HSE12s run on Cs2TlMnCl6 [Fm-3m], (110) surface, 14.9 Å film finished: largest local spin magnetic moment μ_spin = 4.475 μB
LDA+U run on (110)-oriented VGeO4 surface [I4_1md], film thickness 6.6 Å finished: largest local spin magnetic moment μ_spin = 1.060 μB
HSE06 run on La4Ni3O8 [I4/mmm], Cr substituting for Ni (site 1 of 2), 1 in 6 (remark: doubtful: differences from other cells or methods may come from unequal k-meshes, smearings or other settings) finished: largest local spin magnetic moment μ_spin = 3.002 μB
PBEsol run on BaOsF6 [R-3], (11-20) surface, 7.5 Å film finished: largest local spin magnetic moment μ_spin = 1.097 μB
r²SCAN+rVV10 run on CuTa2O6 [Imm2] finished: largest local spin magnetic moment μ_spin = 0.666 μB
r²SCAN+D3(BJ) run on Mg11SbZn6S18 [P1] finished: largest local spin magnetic moment μ_spin = 0.330 μB
HSE06 run on (010)-oriented Na2CrF4 surface [P2_1/c], film thickness 4.7 Å finished: largest local spin magnetic moment μ_spin = 3.236 μB
LC-ωPBE run on MnBeTe2 [Cm] (remark: not the ground state) finished: largest local spin magnetic moment μ_spin = 4.644 μB
r²SCAN+rVV10 run on KFeSSe [P2] finished: largest local spin magnetic moment μ_spin = 3.354 μB
r²SCAN+rVV10 run on CrPSe4 [P-1] finished: largest local spin magnetic moment μ_spin = 3.062 μB
r2SCAN run on Li2TlMnBr6 [P-1] finished: largest local spin magnetic moment μ_spin = 3.939 μB
r2SCAN run on AgCrP2S6 [P2/c], sheet, 1 layer (remark: not the ground state) finished: largest local spin magnetic moment μ_spin = 2.890 μB
mBEEF run on MnC4N6 [P42/mnm], O substituting for N (next to 1 C), 1 in 24 (remark: not the ground state) finished: largest local spin magnetic moment μ_spin = 4.567 μB
HSEsol run on (010)-oriented Ga2MnWO8 surface [Cmmm], film thickness 10.0 Å finished: largest local spin magnetic moment μ_spin = 2.784 μB
r²SCAN+rVV10 run on manganese(II) fluorosulfate [P-3], neutral copper interstitial (Cu_i), periodic cell with 33 atoms finished: largest local spin magnetic moment μ_spin = 4.463 μB
PBEsol run on V2MnPd8, slab cut parallel to the (100) plane, about 13 Å thick, orientation given in the ordered crystal's axes, with nickel in place of the outermost palladium (remark: doubtful) finished: largest local spin magnetic moment μ_spin = 3.714 μB